{"formula": "CaCu2ZnAl", "sg": "Imm2", "xc": "r²SCAN", "reflectivity at 450 nm [%]": 65, "reflectivity at 550 nm [%]": 79, "reflectivity at 633 nm [%]": 77, "reflectivity at 650 nm [%]": 77}
{"formula": "Na2Ag2PaTe4", "sg": "C2/m", "xc": "r²SCAN+rVV10", "main component V_zz of the EFG tensor at Na [×10²¹ V/m²]": 0.50, "electric field gradient asymmetry η at the sodium nucleus": 0.20, "absolute value of eQV_zz/h at the sodium nucleus [MHz]": 1.25, "highest ν_NQR(Na) [MHz]": 0.632, "main component V_zz of the EFG tensor at Ag [×10²¹ V/m²]": 1.77, "electric field gradient asymmetry η at the silver nucleus": 0.60}
{"formula": "cubic AlN", "sg": "F-43m", "xc": "r²SCAN shifted to the HSE06 gap", "direct absorption onset at α = 10 μm⁻¹ [eV]": 6.37, "direct absorption coefficient at 589 nm [per μm]": 0.00, "ideal PCE at 0.5 μm absorber thickness (direct transitions only) [%]": 0.0}
{"formula": "Ca2Rh4IrB4", "sg": "Fmmm", "xc": "r²SCAN", "ρλ figure of merit along the worst transport axis [×10⁻¹⁶ Ω m²]": 24.7}
{"formula": "MgNi2In", "sg": "P4/mmm", "xc": "r²SCAN", "formation enthalpy [eV per atom]": -0.16}
{"formula": "SrCaSn3", "sg": "Cmcm", "xc": "r²SCAN", "main component V_zz of the EFG tensor at Sr [×10²¹ V/m²]": -2.94, "electric field gradient asymmetry η at the strontium nucleus": 0.31, "absolute value of eQV_zz/h at the strontium nucleus [MHz]": 21.7, "highest ν_NQR(Sr) [MHz]": 3.58, "main component V_zz of the EFG tensor at Ca [×10²¹ V/m²]": 0.56, "electric field gradient asymmetry η at the calcium nucleus": 0.59}
{"formula": "GdMoO5", "sg": "P21/c", "xc": "r²SCAN", "electron effective mass m* [m_0]": 3.70}
{"formula": "BaIr2GeB", "sg": "I4mm", "xc": "r²SCAN", "reflectivity at 450 nm [%]": 34, "reflectivity at 550 nm [%]": 38, "reflectivity at 633 nm [%]": 36, "reflectivity at 650 nm [%]": 37}